Simulation summary

| Crystal | Symmetry | Case | Theory | Remark | Result |
|---|---|---|---|---|---|
| lone Rh ad-atom on Ru(0001) | - | unreacted on the surface | RPBE | the same calculation in r2SCAN+rVV10 missed its lab check | single-atom adsorption strength relative to the gas-phase atom (higher = more strongly bound) 4.37 eV |
| H-transfer step from adsorbed SiH$_3$F to the Ir(111) surface, SiH$_3$F* → SiH$_2$F* + H* | - | - | rev-vdW-DF2 | this method missed its lab check; it probably has a faster way to split; no saddle, as the path falls straight to the products; a reactant or product has no intact minimum; further bonds break past the saddle | top of the proposed energy profile, with the gas-phase reactant as the zero of energy -2.52 eV |
| clean W(110) vs. a-Si$_3$N$_4$ bearing 4.3 NH$_2$/nm² and 4.3 NH/nm² | - | initial uptake of (diisopropylamino)silane after the inhibitor (dimethylamino)trimethylsilane (100 Pa; a layer with a one-molecule gap in each cell wherever it stays), precursor partial pressure 10 Pa | transition-state theory on rev-vdW-DF2//r²SCAN+rVV10 (no better than guessing on published processes) | this method missed its lab check on sticking probabilities; first steps on ideal surfaces, not a film's selectivity; one patch of a glass that a learned potential made; the slab has a lower form; this approach missed its lab check on selectivity; uptake on Si3N4 may be too low; uptake on W(110) may be too high | log10 of the relative uptake rate on W(110) versus Si$_3$N$_4$ at 150 °C 13.3; log10 of the relative uptake rate on W(110) versus Si$_3$N$_4$ at 250 °C 12.0; log10 of the relative uptake rate on W(110) versus Si$_3$N$_4$ at 350 °C 11.1 |
| [Zn(HCO$_3$)(OH)(H$_2$O)$_3$] in water | - | trigonal bipyramidal, singlet, ligand bound by 1 O, protonated at O; ligand, in any protonation state: carbonate | B3LYP-D4/C-PCM with no outer waters | - | O–H bond length of the H with the most positive partial charge 0.971 Å; zero-point energy (ZPE) 297.4 kJ mol⁻¹; Zn coordination number 5 |
| clean TiN(100) surface | - | reaction [C6H5N]H* + MoCp2H2 → [C6H5N]MoH(C5H5)2* + H2 (MoCp2H2 = bis(cyclopentadienyl)dihydridomolybdenum) at a full inhibitor layer of aniline (bound by aniline → C6H6N* + ½ H2; 4.5 per nm²), less one molecule per cell,, 1.78 nm² supercell | optB88-vdW//r²SCAN+rVV10 | not checked against measurements; other bonds change too | adsorbed-product state energy with respect to the isolated reactants 1.06 eV; reaction energy between isolated reactants and isolated products 1.01 eV |
| CH$_2$CCHCCH_ads on molybdenum (111) | - | - | rev-vdW-DF2 | this method missed its lab check on binding energies | ΔG of adsorption at 200 °C and a pressure of 10 Pa, harmonic adsorbate model -3.82 eV; ΔG of adsorption at 300 °C and a pressure of 10 Pa, harmonic adsorbate model -3.49 eV; ΔG of adsorption at 400 °C and a pressure of 10 Pa, harmonic adsorbate model -3.17 eV |
| Th3P4-type La$_3$Se$_4$ | - | structure optimized with r2SCAN | DFT-r2SCAN | without dispersion, so weakly bound layers or chains may lie too far apart | average Fermi velocity 2.14 ×10⁵ m/s |
| interstitial hydrogen near the interface between amorphous Al$_2$O$_3$ and the underlying amorphous InGa$_3$Zn$_2$O$_8$ | - | host a-Al$_2$O$_3$, depth from interface 2: 4.1 Å, bonded neighbors: 1 O at q = +1, 2 Al at q = -1 | DFT-r2SCAN | one site in one model; one charge is only metastable; its depth differs with its charge; the same calculation in HSE06 missed its lab check | E(+1/-1) − E$_V$, with E$_V$ of amorphous InGa$_3$Zn$_2$O$_8$ 2.68 eV |
| the gas-phase dissociative electron attachment e⁻ + BCpCl2 → BCpCl⁻ + Cl | - | - | PBE0-D3(BJ)//ωB97X-D3(BJ) | not checked against measurements | 0 K thermochemical threshold energy 3.25 eV |
| alpha-quartz SiO$_2$ | P3$_2$21 | oxygen monovacancy complexed with a substitutional phosphorus impurity at the silicon site, charge 0, spin 1/2, about C1 symmetry, nucleus: O with 1 P at 1.60 Å and 1 Si at 1.63 Å, 3.13 Å from the atom with the most spin | DFT-HSE06 | - | a$_{iso}$(¹⁷O) 8.80 MHz; electron–nuclear dipolar coupling constant T for ¹⁷O (A∥ = A$_{iso}$ + 2T) -3.22 MHz; ¹⁷O quadrupole coupling constant -7.37 MHz; η 0.29; integrated spin magnetization in the atom's Voronoi volume 0.014 electrons; s-projected spin magnetization within the atom's PAW sphere -0.001 electrons |
| amorphous In-Zn oxide (In:Zn = 1:5) | - | O atom (bonded to 1 In and 3 Zn at 1.94 to 2.26 Å), defect-free, quenched sample 2 | r²SCAN with semicore states | such values missed their lab check; a learned potential made the glass; the sign means little, as η is near 1 | NQCC C_Q for ¹⁷O -2.56 MHz |
| gaseous TaEtCl3 | - | name: trichloro(ethyl)tantalum | PBE0-D3(BJ)//ωB97X-D3(BJ) | not checked against measurements | vertical ionization potential 7.11 eV; IE_ad (rearranged cation structure) 6.62 eV; vertical electron affinity EA_v 1.10 eV |
| Cl-terminated Si(100)-(2×1), one Cl per surface dimer atom | - | reaction Ge2H6 → GeH2(GeH3)* + H* (opening one of the surface's Si-Si bonds), cell footprint 1.18 nm², gas pressure set to 10 Pa | transition-state theory on ωB97M-V//r²SCAN+rVV10 | r2SCAN+rVV10 missed its lab check on sticking probabilities; a lower path may exist; with estimated vibrations | log10 k$_{fwd}$ (k$_{fwd}$ in s⁻¹, adsorbed reactant) at 250 °C -10.5 |
| 4H-SiC | P6$_3$mc | carbon monovacancy, quasi-cubic C site, spin moment 0 μB in charge state +2 and 1 μB in charge state +1 | DFT-r2SCAN | such energies were too low in their lab check | vertical luminescence energy for conduction-band electron capture, initial defect charge +2 0.87 eV; vertical absorption energy for exciting an electron from the defect at charge +1 to the conduction band 1.96 eV; photon energy of vertical emission on hole capture at charge +1, if radiative 0.65 eV; vertical optical ionization energy, hole to the valence band, initial charge state +2 1.73 eV |
| polar orthorhombic (Pca21) Hf0.5Zr0.5O2 with Si on 6.25% of the cation sites | - | stress-free, one quasi-random Hf15Zr15Si2O64 cell, uniform polarization reversal with the polar and spacer layers swapping roles | DFT-r2SCAN | not checked against measurements | relative energy of the reversed state (initial state = 0, dopants not redistributed) -2.1 meV per formula unit; P$_{sp}$ (half the switching charge along c) 37.9 μC/cm2 |
| WRh$_3$ | P6$_3$/mmc | - | DFT-r2SCAN | not checked against measurements | electron-phonon interaction constant lambda 0.414; electron–phonon transport coupling parameter λ$_{tr}$ for current along a 0.399; transport electron-phonon coupling strength λ$_{tr}$ for current along c 0.416; logarithmic average phonon frequency ω$_{log}$ 20.7 meV |
| gaseous N,N'-diisopropylformamidine (HiPr-fmd) | - | C atom (bonded to 3 H and C; the higher in binding energy of 2 such; one of 2 alike), isolated molecule | r²SCAN+rVV10 | - | interatomic distance between bonded C and H atoms 1.09 Å; length of the C–C bond 1.53 Å |
| polar orthorhombic (Pca21) HfO2 with Ca on 3.12% of the cation sites, compensating vacancies on 1.56% of the O sites and uncompensated vacancies on 1.56% of the O sites | - | stress-free, one quasi-random Hf31CaO62 cell, uniform polarization reversal with oxygen crossing the cation planes, through Pbcm | r²SCAN+rVV10 | this method missed its lab check; real films switch at far lower fields | intrinsic switching field from the maximum slope of the energy path, forward 17.6 MV/cm; intrinsic switching field from the maximum slope of the energy path, backward 17.7 MV/cm |
| reaction CH$_3$NH$_2$(a) → CH$_3$NH(a) + H(a) on δ-Ni$_2$Si(100), Ni termination, b < a < c axis convention | - | - | harmonic transition-state theory on r²SCAN+rVV10//rev-vdW-DF2 | the same calculation in rev-vdW-DF2 missed its lab check on barriers | log10 k$_{fwd}$ (s⁻¹) at 200 °C -1.4; log10 k$_{fwd}$ (s⁻¹) at 300 °C 1.0; log10 k$_{fwd}$ (s⁻¹) at 400 °C 2.7; log10 of the reverse rate coefficient in s⁻¹ per surface site at 300 °C, for unit coverages of the reacting species 1.7; base-10 logarithm of the reactive sticking coefficient at 300 °C -2.2 |
| alpha-AlF$_3$ (01$\bar{1}$2) slab with one surplus AlF$_3$ formula unit on the surface | - | reaction Al* + F* + SiBr4(g) → AlBr* + SiFBr3(g) at the added Al atom (originally bonded to 5 F), 1.92 nm² surface cell | HSE06-D3(BJ)//r²SCAN+rVV10 | not checked against measurements | reaction energy of ligand uptake -0.17 eV |
| BC/γ-TiAl(110) (Al-terminated) | - | - | rev-vdW-DF2 | - | shortest adsorbate-to-substrate B–Ti bond distance 2.15 Å; shortest adsorbate-to-substrate B–Al bond distance 2.30 Å; shortest adsorbate-to-substrate C–Al bond distance 2.10 Å; shortest adsorbate-to-substrate C–Ti bond distance 2.13 Å; B–C bond length in the adsorbate 1.56 Å |
| WO(OH)₅²⁻ ion in water solution | - | octahedral structure, 2S + 1 = 2 | B3LYP-D4/C-PCM with no outer waters | - | bond distance between tungsten and the oxo oxygen 1.767 Å; shortest W–O(hydroxo) bond distance 2.022 Å; longest W–O(hydroxo) distance 2.126 Å |
| C at the Σ13 (510)[001] symmetric tilt grain boundary in fcc Cu | - | interstitial, 3.07 solute atoms per nm² | DFT-r2SCAN | - | min. C-Cu interatomic distance, d$_{min}$ 1.84 Å; net atomic charge of the C solute from Bader analysis -1.08 e; segregation-induced normal expansion of the grain boundary, relative to the undecorated boundary 0.09 Å |
| Zn/V co-doped rocksalt AlN with 16.7% Zn and 8.33% V on the cation sites | - | σ = 0, single SQS configuration, Al$_{36}$Zn$_8$V$_4$N$_{48}$ | r²SCAN+rVV10 | not checked against measurements | a-axis length 4.099 Å |
| single In atom on freestanding graphene with an alternating N/O-substituted divacancy of 4 rim atoms | - | - | r²SCAN+rVV10 | this method missed its lab check | E$_{bind}$ at the most favourable binding site, free-atom reference, positive when bound 2.62 eV; relative energy of the permeation transition state (reference: isolated atom) -0.36 eV; adsorption energy at the most stable site relative to bulk In, negative if more stable than the bulk 0.03 eV; ΔE$_{TS}$ for passing through the sheet (ref. bulk In) 2.29 eV; ΔE$_{min}$ (ref. adatom on pristine sheet) -1.68 eV; energy relative to an adatom on the pristine sheet at the transition state for passing through 0.58 eV |
| gas-phase bond fission of H$_2$CS yielding CH$_2$ + S | - | - | ωB97M-V//ωB97X-D3(BJ) | not checked against measurements | BDE at 0 K 5.66 eV |
| reaction N2* → 2 N* on Si-terminated C54-TiSi2(111) | - | - | RPBE//rev-vdW-DF2 | not checked against measurements | reaction energy with each species adsorbed separately -1.49 eV |
| Gd-substituted polar orthorhombic Hf$_{0.5}$Zr$_{0.5}$O$_2$ with Gd on 12.5% of cation sites and 3.12% of the O sites vacant to compensate it | - | (001) film, in-plane biaxial strain +2%, a single quasi-random Hf$_{14}$Zr$_{14}$Gd$_4$O$_{62}$ configuration | r²SCAN+rVV10 | - | ⟨Z*⟩ of Gd 4.00 e; ⟨Z*⟩ of Hf 5.16 e; ⟨Z*⟩ of Zr 5.27 e; ⟨Z*⟩ of O -2.61 e |
| zinc blende Al0.67Sc0.33N with Ca on 2.08% of the cation sites and Hf on 2.08% of the cation sites | - | stress-free, one quasi-random Al30Sc16HfCaN48 cell | DFT-r2SCAN | not checked against measurements | a-axis length 4.567 Å |
| loss of one F atom from adsorbed SiF₂I₂ to the surface, forming SiFI₂* and F*, on Si-terminated NiSi₂(111) | - | - | harmonic transition-state theory on RPBE//rev-vdW-DF2 | only an estimate, as no saddle converged; the reactant is unbound in this method, so this means little | log10 k$_{fwd}$ (s⁻¹) at 200 °C 4.8; log10 k$_{fwd}$ (s⁻¹) at 300 °C 6.2; log10 k$_{fwd}$ (s⁻¹) at 400 °C 7.1 |
| Cl$_2$ adsorbed on AlN(0001) with NH$_2$ on 3/4 of the top Al atoms and NH$_3$ on the remaining 1/4 | - | intact molecule, surface coverage 1.00 nm^-2 | r²SCAN+rVV10 | the slab has an unscreened polarization field | shortest Cl(adsorbate)-N(surface) bond length 2.27 Å; shortest donor-H-to-acceptor distance in N-H···Cl hydrogen bonds from the surface 2.23 Å; maximum adsorption-induced Cl–Cl bond length change 0.177 Å |
| MoO$_2$(NH$_2$)Cl/β-Mo$_2$N(001) (mixed Mo/N termination) | - | - | rev-vdW-DF2 | - | nearest-neighbor distance from adsorbate Mo to surface Mo 2.69 Å; shortest adsorbate-to-substrate Cl–Mo bond distance 2.48 Å; shortest adsorbate-to-substrate N–Mo bond distance 2.16 Å; shortest adsorbate-to-substrate O–Mo bond distance 1.99 Å; Mo–Cl bond length in the adsorbate 2.52 Å; Mo–N bond length in the adsorbate 2.17 Å |